| crystal | symmetry | functional | E_form [eV/atom] |
|---|---|---|---|
| YTaBr8 | P2 | SevenNet-l3i5+D3(BJ) (machine-learned potential) | -1.48 |